{"formula": "a Ga vacancy near the interface of SiO2 on the polar faces of GaN", "case": "5.9 Å into the GaN from interface 1, the Ga face, (0001), of GaN against SiO2, at a site bonded to 4 N", "xc": "r2SCAN", "remark": "one site in one model; one charge is only metastable; the defect moves or rebonds away from this site; not converged with the cell's size; an unsure charge correction; the same calculation in HSE06 missed its lab check", "thermodynamic charge-state transition energy (+4/+3) from the valence band top of GaN [eV]": -0.32}
{"formula": "near-interface H interstitial at Si3N4 on GaN(1-100)", "case": "4.6 Å inside a-Si3N4 from interface 2, coordinated by 1 N (q = +1) or 1 Si (q = -1)", "xc": "r2SCAN", "remark": "one site in one model; one charge is only metastable; the same calculation in HSE06 missed its lab check", "thermodynamic charge-state transition energy (+1/0) from the valence band top of GaN [eV]": 5.31, "thermodynamic charge-state transition energy (+1/-1) from the valence band top of GaN [eV]": 3.20}
{"formula": "a Ga vacancy near the interface of HfO2 on GaN(0001)", "case": "3.5 Å into the GaN from interface 1, the Ga face, (0001), of GaN against HfO2, at a site bonded to 4 N", "xc": "HSE06", "remark": "one site in one model; a metastable level; the defect moves or rebonds away from this site; includes a wider rearrangement of the stack; this method missed its lab check", "thermodynamic charge-state transition energy (+2/+1) from the valence band top of GaN [eV]": 2.36, "depth of the (+2/+1) level below the GaN conduction band minimum [eV]": 0.85, "E(+2/+1) − EV, with EV of amorphous HfO2 [eV]": 3.45, "CTL (+2/+1) depth below the a-HfO2 CBM [eV]": 2.11, "thermodynamic charge-state transition energy (+2/-1) from the valence band top of GaN [eV]": 1.72}
{"formula": "Ga vacancy near the Al2SiO5/GaN(0001) interface", "case": "1.5 Å inside GaN from its N-polar (000-1) interface with Al2SiO5 (interface 2), bonded to 4 N", "xc": "r2SCAN", "remark": "one site in one model; the defect moves or rebonds away from this site; the same calculation in HSE06 missed its lab check", "thermodynamic charge-state transition energy (+2/+1) from the valence band top of GaN [eV]": 1.20, "thermodynamic charge-state transition energy (+1/-1) from the valence band top of GaN [eV]": 1.17}